Calculated properties

Formula & Symmetry & System & Theory & Remark & Result \\
\hline
IrO$_{2}$ (iridium dioxide) & P4$_{2}$/mnm, no. 136 & Rh in solid solution, chemical-potential range limited by precipitation of the pure elements or by vacancies forming spontaneously, without other compounds as competing phases & r2SCAN & not checked against measurements & equilibrium activation energy for diffusion by the interstitial mechanism, relative to its most stable site (Ir-rich limit) 5.28 eV; equilibrium activation energy for diffusion by the interstitial mechanism, relative to its most stable site (O-rich limit) 8.14 eV \\
Ga-Zn-O in the amorphous phase (Ga:Zn at. ratio 1:1) & - & Ga atom (bonded to 4 O; 3.44 Å from the defect) at an O vacancy (charge 0; the missing O was bonded to 2 Ga and 1 Zn; nearest metals Zn at 1.4 Å, Ga at 1.7 Å, Ga at 3.0 Å, Ga at 3.1 Å and Ga at 3.4 Å) & LAK on r2SCAN geometries & such values missed their lab check; a learned potential made the glass & NQCC C_Q for Ga-71 13.6 MHz \\
amorphous SiO$_{2}$ with an areal OH density of 4.1 groups/nm² & - & reaction O-H* + O-GeH3* → (O)2GeH2* + H2 (later ligand exchange; following O-H* + Ge2H6 → O-GeH3* + GeH4; the grafted Ge is bonded to one O of the surface; GeH3 = germyl), in-plane supercell area 1.45 nm² & transition-state theory on ωB97M-V//r2SCAN+rVV10 & r2SCAN+rVV10 missed its lab check on barriers; may be largely strain; one patch of a glass that a learned potential made & decadic logarithm of the kinetic constant for passing over the barrier, k in s⁻¹, at 100 °C -16.8; decadic logarithm of the kinetic constant for passing over the barrier, k in s⁻¹, at 200 °C -10.8; decadic logarithm of the kinetic constant for passing over the barrier, k in s⁻¹, at 300 °C -6.9; decadic logarithm of the kinetic constant for passing over the barrier, k in s⁻¹, at 400 °C -4.2 \\
YAG (Y3Al5O12) & Ia-3d & interstitial Pd & r2SCAN & - & d$_{NN}$(Pd–O) at q = +4 1.96 Å; d$_{NN}$(Pd–O) at q = +3 1.89 Å; d$_{NN}$(Pd–O) at q = +2 1.92 Å; d$_{NN}$(Pd–O) at q = +1 1.96 Å; d$_{NN}$(Pd–O) at q = 0 1.98 Å \\
SiN:H (Si-rich, amorphous, H content 13 at.%, model Si$_{52}$N$_{56}$H$_{16}$) & - & one Ar atom & rev-vdW-DF2 on r2SCAN+rVV10 geometries & not checked against measurements; the glass is a bond-switching model & median permeation barrier over 5 cells (highest point on the lowest-barrier path through the glass, relative to the free gas) 5.31 eV; overall diffusion barrier along the optimal minimum-energy path (MEP) through the glass, referenced to the lowest-energy site (5-cell median) 4.90 eV \\
4H-carborundum & - & Ge–vacancy complex ($\mathrm{Ge_{Si}}$–$\mathrm{V_{C}}$), 4H polytype, charge 0, on the C site with 4 Si at 1.89 Å and the Si site with 4 C at 1.89 to 1.90 Å, atom: Si with 3 C at 1.87 to 1.99 Å, 1.9 Å from the defect & PBEsol ΔSCF on r2SCAN geometries & such values missed their lab check; the frozen core may make Si's shifts 10 to 20% too large & Si 2p binding energy shift with respect to the corresponding site in the pristine bulk -0.38 eV; Si 2p XPS chemical shift vs. the mean of all silicon sites in the defect-free crystal -0.36 eV \\
GaN (gallium(III) nitride) & - & F–Mn complex ($\mathrm{F_{N}}$–$\mathrm{Mn_{Ga}}$), charge +1, spin 5/2, about Cs symmetry, nucleus: Mn with 3 N at 2.02 to 2.03 Å and 1 F at 2.29 Å, part of the defect and with the most spin & HSE06 & transition-metal guests' couplings missed their lab check; the orbital term is left out, and may be large & ⁵⁵Mn principal hyperfine coupling constant of smallest magnitude -56.2 MHz; manganese-55 hyperfine tensor eigenvalue with the second-largest absolute value -56.2 MHz; ⁵⁵Mn hyperfine matrix eigenvalue with the largest absolute value -70.7 MHz; core-polarisation part of the ⁵⁵Mn Fermi contact term -225 MHz \\
reactant complex of the gas-phase protolysis TaHCp2(OH)2 + H2O → TaCp2(OH)3 + H2 & - & total electron spin 0 & PW6B95-D3(BJ)//ωB97X-D3(BJ) & not checked against measurements & enthalpy change from the free reactants at 298 K -31.2 kJ mol⁻¹ \\
transfer of one chlorine atom from adsorbed Al(N(CH$_{3}$)$_{2}$)Cl$_{2}$ to the Al/Ru-terminated RuAl(110) surface leaving adsorbed Al(N(CH$_{3}$)$_{2}$)Cl & - & - & rev-vdW-DF2 & this method puts whole depositions too far uphill & reaction energy E$_{rxn}$, non-interacting separate adsorbates 0.12 eV \\
process H$_{3}$PO$_{4}$ + Si(OH)$_{3}$(OGeF$_{3}$) → P(O)(OH)$_{2}$(OGeF$_{3}$) + Si(OH)$_{4}$ in the aqueous phase & - & 1 mol dm⁻³ in pure water, undissociated forms, no explicit solvent & r2SCAN-D4/SMD//B3LYP-D4 & checked against only a few measurements & Δ$_{r}$G(25 °C) 16.6 kJ mol⁻¹ \\
N dangling bond bonded to two Si and one Ga, close to the interface of Si$_{3}$N$_{4}$ on polar Al$_{0.25}$Ga$_{0.75}$N faces & - & 1.5 Å into the amorphous Si3N4 from interface 1, the metal face, (0001), of Al0.25Ga0.75N against Si3N4, total charge 0, reaction: N-H + H′2 → N-H′ + HH′ & r2SCAN+rVV10 & one path at one site in one model; not checked against measurements & ΔE‡ (forward) 1.48 eV; energy of the transition state relative to the final state 1.48 eV; reaction energy ΔE$_{r}$ (E$_{FS}$ − E$_{IS}$) 0.00 eV \\
elementary step SiH$_{3}$Cl* → SiH$_{2}$Cl* + H* on TaSi$_{2}$(10-12) (Si termination) with N(CH$_{3}$)$_{2}$ pre-adsorbed at 3.9 per nm² & - & slab cell with a surface area of 1.53 nm² & r2SCAN+rVV10//rev-vdW-DF2 & the same calculation in rev-vdW-DF2 missed its lab check on clean surfaces' barriers; a pose with a barely broken bond is lower; an adsorbed state may be short-lived; the saddle has no imaginary mode on a rigid slab; the layer rearranges into a higher form than its reference, and a lower one may exist & intrinsic activation energy of the surface step, from the adsorbed reactant 0.19 eV \\
the gas-phase abstraction Zn(CH3)2 + Cl → Zn(CH2)(CH3) + HCl & - & - & transition-state theory with Eckart tunneling on PBE0-D3(BJ)//ωB97X-D3(BJ) & overstated, as the saddle lies below the reactants; the pair may be trapped as a complex & log10(k$_{∞}$/cm³ molecule⁻¹ s⁻¹) at 100 °C -9.4; log10(k$_{∞}$/cm³ molecule⁻¹ s⁻¹) at 200 °C -9.3; log10(k$_{∞}$/cm³ molecule⁻¹ s⁻¹) at 300 °C -9.3; log10(k$_{∞}$/cm³ molecule⁻¹ s⁻¹) at 400 °C -9.3 \\
amorphous Al2O3 on amorphous InGa3Zn2O8 & - & Al atom (bonded to 4 O at 1.76 to 2.02 Å and 1 S at 2.26 Å; bonded to the added S; 0.1 Å into the amorphous InGa3Zn2O8 from the interface) at an O vacancy with added S (charge 0; 0.6 Å into the amorphous Al2O3 from the interface) in a stack & HSE06 ΔSCF & atoms' shifts narrowly missed their lab check; one small model of the interface; includes a wider rearrangement of the stack; the frozen core made Al's shifts 12% off in test molecules & ΔE$_{B}$(Al 2p) relative to the same atom in the defect-free system -0.05 eV \\
reaction Mo((CH3)3CN)2Cl2* + B* → Mo((CH3)3CN)2Cl* + BCl* on Mo(110) precovered with 24.0 B per nm² & - & slab cell with a surface area of 1.75 nm² & r2SCAN+rVV10//rev-vdW-DF2 & the same calculation in rev-vdW-DF2 missed its lab check on clean surfaces' barriers; an adsorbed state may be short-lived; the barrier may be far too high, as the path may not begin at the reactant's lowest pose; the search may have missed a lower arrangement of the layer & activation energy E$_{a}$ (reference: reactants adsorbed separately) 3.28 eV \\
otherwise H-terminated Ge(001)-(2×1) & - & reaction CH3* + H* → CH4(g) (recombinative desorption) at the two atoms of one dimer (Ge-CH3 and Sn-H), in-plane supercell area 2.56 nm² & transition-state theory on rev-vdW-DF2//r2SCAN+rVV10 & r2SCAN+rVV10 missed its lab check on barriers; the surface rearranged as it relaxed & decadic logarithm of the kinetic constant for passing over the barrier, k in s⁻¹, at 300 °C -1.8; decadic logarithm of the kinetic constant for passing over the barrier, k in s⁻¹, at 400 °C 0.5; decadic logarithm of the kinetic constant for passing over the barrier, k in s⁻¹, at 500 °C 2.2 \\
bilayer of H-WSTe (Te-W-S from the bottom) on H-WSTe (S-W-Te from the bottom) in AbA BcB stacking & - & bottom-up stacking notation, uppercase anions & optB86b-vdW & not checked against measurements; sensitive to the choice of valence shells & d$_{int}$ (distance between the layers' facing atomic planes) 3.612 Å \\
MgO (magnesia) & - & Al–F complex ($\mathrm{Al_{Mg}}$–$\mathrm{F_{O}}$), charge 0, atom: Al with 5 O at 1.92 to 2.22 Å, part of the defect & r2SCAN ΔSCF & such values missed their lab check, which had only other elements & Al 2p BE shift referenced to the aluminum-on-magnesium defect with charge +1 -2.53 eV; initial-state contribution to the Al 2p core-level shift relative to substitutional Al on the Mg site in charge state +1 -1.77 eV; final-state component of the Al 2p CLS (vs. Al_Mg with q = +1) -0.76 eV \\
cubic In$_{2}$O$_{3}$ (space group Ia-3) in which Bi replaces 3.12% of the In atoms (9.5×10²⁰ cm⁻³) & - & ordered neutral dopant array, site with 6 oxygen neighbours, undoped r2SCAN cell, site symmetry -3 & r2SCAN & not checked against measurements; another form is close in energy, and other methods may prefer it & average Bi nearest-neighbor distance 2.321 Å; Bi off-center displacement 0.00 Å; ⟨d$_{NN}$⟩ of the replaced atom in the pure host 2.183 Å; average linear lattice strain if the cell were allowed to relax 0.301 %; ratio of linear lattice strain to dopant concentration, ε/N 3.15 Å^3; computed change in E$_{g}$ due only to the lattice strain from the dopants -0.051 eV \\
interstitially incorporated Co in amorphous La$_{2}$Hf$_{2}$O$_{7}$ & - & charge q = +2, average of all cells & HSE06 on r2SCAN geometries & not checked against measurements; a learned potential made the glass & energy barrier to migrate 10 Å from the most stable site 2.13 eV \\
second transition state in the aqueous cleavage of the Si-F bond of Si(SiH3)3-F (a cluster model of silicon after a halogen's etch) by water & - & 2 further explicit waters, in pure water, associative path; at this point: H transfer & B3LYP-D4/C-PCM & - & silicon–fluorine separation along the bond to the leaving group 1.799 Å; imaginary frequency magnitude 463 cm^-1 \\
In-Ga-Zn oxide (amorphous, 2:1:3 metal atomic ratio) & - & Ga atom (with a share of the trapped electrons; neighbours O at 1.86, 1.88 and 1.94 Å; nearest metal Zn at 2.53 Å; 1.56 Å from the defect) at an O vacancy (charge 0; the missing O was bonded to 1 Ga and 3 Zn; nearest metals Ga at 1.6 Å, Zn at 1.7 Å, Zn at 1.9 Å, Zn at 2.4 Å and Zn at 3.4 Å) & r2SCAN & not checked against measurements; a learned potential made the glass; with the core hole its sign may differ & Ga 1s BE shift (initial state only) vs. mean Ga BE of the defect-free film 0.12 eV; ΔE$_{B}$(Ga 1s, initial state) with respect to the same site in the defect-free cell 0.31 eV \\
monoclinic hafnium dioxide & - & Zr–Cu complex ($\mathrm{Zr_{Hf}}$–$\mathrm{Cu_{i}}$), charge +2, spin 1/2, about C1 symmetry, nucleus: O with 1 Cu at 1.91 Å, 2 Hf at 2.15 to 2.18 Å and 1 Zr at 2.23 Å, 1.91 Å from the atom with the most spin & r2SCAN on HSE06 geometries & the sign means little, as η is near 1 & e²qQ/h for ¹⁷O -3.49 MHz \\
missing indium atom near the interface of In$_{0.5}$Ga$_{0.5}$As coherently grown on InP(001) & - & 0.8 Å deep in InP from interface 1, site coordinated by 2 As and 2 P & HSE06 & one site in one model; one charge is only metastable; the defect moves or rebonds away from this site; a broken-symmetry spin state; this method missed its lab check & defect transition level (0/-1) above E$_{V}$ of In$_{0.5}$Ga$_{0.5}$As 0.58 eV; E$_{CBM}$(In$_{0.5}$Ga$_{0.5}$As) − ε(0/-1) -0.07 eV; defect transition level (0/-1) above E$_{V}$ of InP 1.05 eV; E$_{CBM}$(InP) − ε(0/-1) 0.27 eV \\